beta-Si3N4 (0001) surface, 6.0 NH2/nm² + 6.0 NH/nm², reaction N-SiCl3* + NH3 → N-SiCl2(NH2)* + HCl (co-reactant's ligand exchange; following N-H* + SiCl4 → N-SiCl3* + HCl; the grafted Si is bonded to one NH of the surface), periodic surface cell, 1.50 nm²
functional: RPBE//r²SCAN+rVV10
remark: r2SCAN+rVV10 missed its lab check on barriers
forward reaction barrier from the adsorbed state: 0.46 eV
ETS relative to separated reactants: 0.70 eV
barrier for the back reaction of the adsorbed products: 1.03 eV
overall reaction barrier, maximum energy rise from any state to a subsequent state, including product desorption: 0.70 eV

SiO2(101) surface in the α-cristobalite phase with a silanol number of 4.9 OH/nm² (single silanols), etch step (*O)3Ti(OH) + HCl(g) → (*O)3TiCl + H2O(g) (HCl replacing OH; Ti in place of the reacting Si atom), supercell cross-section 1.63 nm²
functional: HSE06-D3(BJ)//r²SCAN+rVV10 with a CCSD(T) cluster correction
remark: r2SCAN+rVV10 missed its lab check on barriers; a higher saddle may lie on the way; the saddle covers only a later part of the step
energy barrier measured from the path's initial state: 0.30 eV
TS energy relative to isolated reactants: -0.59 eV
effective barrier (largest energy rise from an earlier to a later state along the pathway, including desorption): 0.61 eV

fluorinated monoclinic HfO2(-111), with 18.3 F per nm², ligand transfer F* + Al(C2H5)3 → C2H5* + AlF(C2H5)2, which hands C2H5 to a top Hf atom (originally bonded to 5 F and 3 O), 1.31 nm² cell
functional: rev-vdW-DF2//r²SCAN+rVV10
remark: r2SCAN+rVV10 missed its lab check on barriers; a higher saddle may lie on the way; the starting site has a lower form; the surface is metastable, as it has a lower form
intrinsic barrier from the adsorbed state: 0.47 eV
transition state energy with respect to the separated reactants: -0.28 eV
ETS − E_products(ads): 1.17 eV
overall activation energy with desorption included, taken as the largest climb from any state to a later one: 1.61 eV

unpassivated, adsorbate-free Ge(001) surface, 2×1, reaction Si2H6(g) → SiH3* + SiH3* (dissociative adsorption; the two halves go to the two atoms of one dimer) at whichever two nearby dimer atoms give the lowest path (bare Ge and bare Ge), periodic surface cell, 2.56 nm²
functional: HSE06-D3(BJ)//r²SCAN+rVV10
remark: r2SCAN+rVV10 missed its lab check on barriers; a lower path may exist
forward reaction barrier from the adsorbed state: 1.05 eV
ETS relative to separated reactants: 0.30 eV
activation energy of the reverse reaction: 2.42 eV
overall activation energy, largest rise from any state to a later one: 1.05 eV

H-terminated Si(100)-(2×1), one H per surface dimer atom, reaction SiH3(NSi2H6) → SiH3* + NSi2H6* (opening one of the surface's Si-Si bonds), simulation cell cross-section 1.18 nm²
functional: HSE06-D3(BJ)//r²SCAN+rVV10
remark: r2SCAN+rVV10 missed its lab check on barriers
transition-state energy relative to the adsorbed state: 1.74 eV
ETS relative to the separated reactants: 1.10 eV

bare W(110) surface, reaction pyrrole → C4H4N* + H* (by C-H scission), simulation cell cross-section 1.13 nm²
functional: optB88-vdW//r²SCAN+rVV10
remark: r2SCAN+rVV10 missed its lab check on barriers
transition-state energy relative to the adsorbed state: 0.93 eV
ETS relative to the separated reactants: -1.26 eV

bare Mo(110), reaction Hf(OtBu)4 → C16H35HfO4* + H* (by C-H scission; Hf(OtBu)4 = tetrakis(tert-butoxo)hafnium), 1.54 nm² cell
functional: rev-vdW-DF2//r²SCAN+rVV10
remark: r2SCAN+rVV10 missed its lab check on barriers
transition-state energy relative to the adsorbed state: 0.74 eV
ETS relative to the separated reactants: -1.87 eV

a-Al2O3, reaction Al-O + HF → Al-F + H-O of one molecule with one Al-O bond, one bond selected for low ETS, r = 1.88 Å, CN(attacked Al) = 5 O, CN(leaving O) = 3 Al, θ(Al–O–Al) = 94° and 131° relative to the bond
functional: rev-vdW-DF2 on r²SCAN+rVV10 geometries
remark: barely checked against measurements; a learned potential made the glass; other bonds change too; probably about 0.2 eV too low, to judge by coupled cluster on molecules; the search is unsure in glasses with a metal; includes the molecule's move from another atom, where it may react more easily; next to no barrier is left with zero-point energy
activation energy relative to the molecule's lowest-energy state next to the bond: 0.07 eV

hydrogen-covered silicon (001) 2×1 surface, reaction H* + H* → H2(g) (recombinative desorption) at facing atoms of two dimer rows (Ge-H and Ge-H), periodic surface cell, 2.36 nm²
functional: r²SCAN+rVV10
remark: this method missed its lab check on barriers; the path was followed in a higher electronic state
E_act: 2.06 eV
barrier for the back reaction of the adsorbed products: 0.33 eV

6-fold site of α-AlF3(01-12), ligand transfer F* + Si(CH3)4 → CH3* + SiF(CH3)3, which hands CH3 to a top Al atom (originally bonded to 6 F), 1.92 nm^2 surface supercell
functional: ωB97M-V//r²SCAN+rVV10
remark: r2SCAN+rVV10 missed its lab check on barriers; a lower path may exist
intrinsic barrier from the adsorbed state: 2.32 eV
transition state energy with respect to the separated reactants: 1.43 eV
ETS − E_products(ads): 1.30 eV

fluorinated monoclinic ZrO2(-111), with 18.0 F per nm², etch step *ZrF4 + *O + HF(g) + H2O(g) → *ZrF4-F + *O-H + H2O(g) (HF splitting its H-F bond over ZrF4 and O, with H2O as the proton's relay), at a site with one Zr that starts bonded to O at 1.97, O at 1.99, O at 2.24, F at 2.02, F at 2.07, F at 2.16 and F at 2.36 Å, 1.33 nm² cell
functional: HSE06-D3(BJ)//r²SCAN+rVV10
remark: not checked against measurements; a barrierless path may exist; a better way to the gas may need less; a higher saddle may lie on the way; no saddle was found; the surface is metastable, as it has a lower form
energy barrier measured from the path's initial state: 2.31 eV

AlN(10-10) surface with every top-layer Al capped by one OH and every top-layer N capped by one H, reaction O-H* + SiMe3(NMe2) → O-SiMe3* + HNMe2 (first ligand exchange), periodic surface cell, 0.93 nm²
functional: HSE06-D3(BJ)//r²SCAN+rVV10
remark: r2SCAN+rVV10 missed its lab check on barriers
forward reaction barrier from the adsorbed state: 1.04 eV
ETS relative to separated reactants: 0.26 eV
barrier for the back reaction of the adsorbed products: 1.59 eV
overall reaction barrier, maximum energy rise from any state to a subsequent state, including product desorption: 1.04 eV

otherwise clean Si(001)-2×1 with one C atom substituted at the nearest equivalent top-layer site that is not bonded to the site, reaction H* + H* → H2(g) (recombinative desorption) at the two atoms of one dimer (Si-H and Si-H), periodic surface cell, 2.36 nm²
functional: rev-vdW-DF2//r²SCAN+rVV10
remark: r2SCAN+rVV10 missed its lab check on barriers
E_act: 2.31 eV
barrier for the back reaction of the adsorbed products: 0.52 eV

pristine TiN(100), reaction [C2H3O2]* + Hf(NMe2)4 → NMe2* + [C2H3O2]Hf(NMe2)3* (Hf(NMe2)4 = tetrakis(dimethylamido)hafnium) at a full inhibitor layer of acetic acid (bound by AcOH → C2H3O2* + ½ H2; 5.6 per nm²), simulation cell cross-section 1.78 nm²
functional: optB88-vdW//r²SCAN+rVV10
remark: not checked against measurements; from a constrained structure, not a true saddle; its electronic state is in doubt
transition-state energy relative to the adsorbed state: 3.39 eV

Si(001)-2×1 with H background coverage around the reaction site and one Ga surface atom at the nearest like site not bonded to that site, reaction SiH2Cl2(g) → SiH2Cl* + Cl* (dissociative adsorption) at the two atoms of one dimer (bare Si and bare Si), no H on Ga, 2.36 nm² surface cell
functional: RPBE//r²SCAN+rVV10
remark: r2SCAN+rVV10 missed its lab check on barriers
forward reaction barrier from the adsorbed state: 0.06 eV
ETS relative to separated reactants: 0.20 eV
activation energy of the reverse reaction: 1.90 eV
overall activation energy, largest rise from any state to a later one: 0.20 eV

Ir(111) with 1.0×10¹⁴ O/cm² on its terrace, etch step *IrO2 + *O → IrO3(g) (the Ir is an adatom, and takes O from the terrace), 1.02 nm^2 surface supercell
functional: rev-vdW-DF2//r²SCAN+rVV10
remark: not checked against measurements; a higher saddle may lie on the way
E_act: 1.01 eV
ETS − E_products(ads): 0.10 eV